First-principles data

PBEsol gives CdTe (cadmium telluride) in F-43m (in hydrostatic tension) (remark: not checked against measurements; in r2SCAN an instability sets in before the peak) a first-peak true stress of the perfect crystal under hydrostatic tensile loading of 6.26 GPa and a mean linear strain ε_eng at σ_peak of 14 %. PBEsol predicts that GeTe (germanium telluride) in R3m (polar rhombohedral structure, in hydrostatic tension) (remark: not checked against measurements; the functionals may not fail in the same way) has a first-peak true stress of the perfect crystal under hydrostatic tensile loading of 3.98 GPa and a mean linear strain ε_eng at σ_peak of 6.7 %.